Computed values

Compound	System	Functional	Remark	Binding energy of occupied level 31, counted from the highest, with levels of like energy grouped [eV]	Binding energy of occupied level 32, counted from the highest, with levels of like energy grouped [eV]	Binding energy of occupied level 33, counted from the highest, with levels of like energy grouped [eV]	Binding energy of occupied level 34, counted from the highest, with levels of like energy grouped [eV]	Binding energy of occupied level 35, counted from the highest, with levels of like energy grouped [eV]	Binding energy of occupied level 36, counted from the highest, with levels of like energy grouped [eV]
gaseous Ru(acac)(cod)	name: (acetylacetonato)(1,5-cyclooctadiene)ruthenium	G0W0@ωB97X-D3(BJ)//ωB97X-D3(BJ)	not checked against measurements	16.3	16.9	17.3	17.8	19.1	19.2